Computed values

Crystal	Symmetry	Theory	Crystal density [g/cm3]	Formation energy with respect to competing phases [meV/atom]
monoclinic CaHoV2O6	Pc	r²SCAN+U	6.12	-3